| Formula | System | Functional | Remark | Result |
|---|---|---|---|---|
| gas-phase DEA channel SnCl3(OCH2CF3) + e⁻ → SnCl3 + OCH2CF3⁻ | - | ωB97M-V//ωB97X-D3(BJ) | not checked against measurements | thermodynamic energy threshold E_thr at 0 K 0.69 eV |
| bare Cu(111) | Si atom (bonded to H and 3 N) of intact adsorbed SiH(NMe2)3, coverage 1.14 per nm² | RPBE ΔSCF on r2SCAN+rVV10 geometries | its lab check passed, but had no case like this | binding energy E_b of the silicon 2p3/2 level with respect to the Fermi energy after calibration to one experimental line 101.15 eV |
| P substituting for Si at the (114)[1-10] symmetric tilt grain boundary in C11b MoSi2 | one solute atom per 0.81 nm² | DFT (PBEsol) | not checked against measurements; the fracture surfaces are metastable | Rice-Wang change in work of separation per solute atom, solute at its most stable site on either fracture surface (negative if embrittling) -0.38 eV |
| a free-standing (110) film of 8 cation layers cut from monoclinic (P21/c) Hf0.5Zr0.5O2 | Hf and Zr in alternate planes, with 5 H2O taken up on each face per 38 Å² cell | LDA on r2SCAN+rVV10 geometries | not checked against measurements; some molecules are loosely bound and turn easily; sensitive to the arrangement of H | absolute vacuum-level difference between the two surfaces 0.22 eV |
| Ir(111), with a quarter layer of O in fcc hollows (2×2) | F atom (bonded to Ir of the surface; one of 2 alike) of reacted XeF2 (split into Xe (on Ir) and 2 × F (on Ir)), coverage 0.98 per nm² | r2SCAN ΔSCF on r2SCAN+rVV10 geometries | its lab check passed, but had no case like this; other products may be lower | binding energy E_b of the fluorine 1s level with respect to the Fermi energy after calibration to one experimental line 681.80 eV |
| isolated Zr⁰–Pb⁰ atom pair | zero of energy at infinitely separated atoms, lowest electronic state obtained | scalar-relativistic MP2 | not checked against measurements; lacks spin-orbit coupling, which matters here | pair potential V(r) at r = 1.1 Å 188.7 eV; pair potential V(r) at r = 1.2 Å 125.8 eV; pair potential V(r) at r = 1.3 Å 84.86 eV; pair potential V(r) at r = 1.4 Å 57.54 eV; pair potential V(r) at r = 1.5 Å 38.87 eV; pair potential V(r) at r = 1.6 Å 25.82 eV |
| amorphous InGaZnO_x (In/Ga/Zn molar ratio 1/1/2) | O atom (bonded to 1 Ga and 3 Zn at 1.97 to 2.05 Å), pristine structure from quench run 5 | r2SCAN meta-GGA | such values missed their lab check; a learned potential made the glass | ¹⁷O quadrupolar coupling constant C_Q -3.08 MHz; EFG asymmetry parameter η 0.81 |
| aqueous [In(C3H3O4)(H2O)5]²⁺ | octahedral, singlet, ligand bound by 1 carboxyl O, protonated at carboxyl O; ligand, in any protonation state: malonate | ωB97M-V/SMD//B3LYP-D4 with no outer waters | - | orbital energy of the HOMO -10.910 eV; LUMO energy (may be a diffuse state) -0.029 eV; solvation free energy (continuum model) -942.3 kJ mol⁻¹; total dipole moment (COM origin) 15.84 D |